Calculated properties

Br-modified H-Si(111) (originally one H on each top Si, 2.6 Br/nm² in place of H), recoil ejection of Br from the surface, Br knocked outward at 0° to the surface normal, no atom higher, 1 Br-Si bond to the substrate, 1.15 nm² supercell at 0 K by PBEsol on r2SCAN geometries (remark: the same calculation in r2SCAN missed its lab check on differences between elements' cohesive energies) -> frozen-atom removal energy (to take neutral Br far away with every atom frozen) 3.88 eV